- chlorine substituting for oxygen in amorphous InGaZnO4 with a low density of 4.75 g/cm³, at an O site originally bonded to Ga at 1.88 Å, In at 2.10 Å, In at 2.22 Å, Zn at 2.48 Å, Fermi level at the conduction band minimum, against ½Cl2 and ½O2: HISS (remark: a learned potential made the glass; not checked against measurements; one site in one model; may include the glass's own relaxation) formation energy (charge +1) 2.27 eV
- O(ads) on Ru(10-15) predosed with O to 5.9 atoms per nm², 1.69 nm² cell: rev-vdW-DF2 (remark: this method missed its lab check on clean surfaces; the search may have missed a lower arrangement of the layer) formation energy (against H2O(g) and H2(g)) 0.00 eV
- MoH(EtCp) adsorbed on Mo(110): RPBE//rev-vdW-DF2 (remark: the same calculation in rev-vdW-DF2 missed its lab check) formation energy (against Mo(s), CH4(g) and H2(g)) 7.58 eV
- substitutional nitrogen impurity (N_O) in an amorphous oxide of In and Ga in the atomic ratio 3:1, at an O site originally bonded to Ga at 1.84 Å, Ga at 1.98 Å, In at 2.24 Å, In at 2.43 Å, Fermi level at the conduction band minimum, against ½N2 and ½O2: HSE06 (remark: a learned potential made the glass; not checked against measurements, and a related check on crystals missed; one site in one model) formation energy (charge +1) 4.66 eV, formation energy (charge -1) 4.11 eV
- Al(CH3)2Cp adsorbed on Al/Ir-terminated IrAl(110): RPBE//rev-vdW-DF2 (remark: the same calculation in rev-vdW-DF2 missed its lab check) formation energy (against Al(CH3)2Cp(g)) -1.20 eV, formation energy (against Al(s), CH4(g) and H2(g)) 6.62 eV
- CHC* on I-precovered Rh(111), 4.0 I nm⁻², 1.01 nm² cell: r2SCAN+rVV10//rev-vdW-DF2 (remark: the same calculation in rev-vdW-DF2 missed its lab check on clean surfaces; the slab's lower magnetic state isn't used) formation energy (against CH4(g) and H2(g)) 3.32 eV, change in adsorption energy from the clean surface (positive if weaker) 0.75 eV
- fluorine interstitial defect in amorphous In-Ga-Zn oxide of metal composition In:Ga:Zn = 10:1:1, at a site where it rests at charge -1 as a fluoride ion, with F bonded to In at 2.07 Å, In at 2.21 Å, Fermi level at the conduction band minimum, against ½F2: HSE06 (remark: a learned potential made the glass; not checked against measurements; one site in one model) formation energy (charge -1) -2.99 eV
- Mo(PF3)3 adspecies on the Si termination of Mo3Si(110): r2SCAN+rVV10//rev-vdW-DF2 (remark: the same calculation in rev-vdW-DF2 missed its lab check) formation energy (against Mo(s), HF(g), PH3(g) and H2(g)) -8.31 eV
- SiCl adsorbed on Si-terminated t-WSi2(112): optB88-vdW//rev-vdW-DF2 (remark: the same calculation in rev-vdW-DF2 missed its lab check) formation energy (against SiH4(g), HCl(g) and H2(g)) -1.08 eV
- Ni(CH2CHCH) on Ni-terminated delta-Ni2Si(100) (axes b < a < c): rev-vdW-DF2 (remark: this method missed its lab check) formation energy (against Ni(s), CH4(g) and H2(g)) 2.78 eV
- nitrogen incorporated in place of oxygen in an amorphous oxide of In, Ga and Zn in the atomic ratio 2:1:3, at an O site originally bonded to In at 2.19 Å, In at 2.22 Å, In at 2.23 Å, In at 2.25 Å, Fermi level at the conduction band minimum, against ½N2 and ½O2: DD-PBE0 (remark: a learned potential made the glass; not checked against measurements, and a related check on crystals missed; one site in one model) formation energy (charge +1) 5.90 eV, formation energy (charge -1) 3.71 eV
- Ir adatom bearing a cyclic C(CH2)CHCHCHCH ligand on Ir(211): optB88-vdW//rev-vdW-DF2 (remark: the same calculation in rev-vdW-DF2 missed its lab check) formation energy (against Ir(s), CH4(g) and H2(g)) 4.02 eV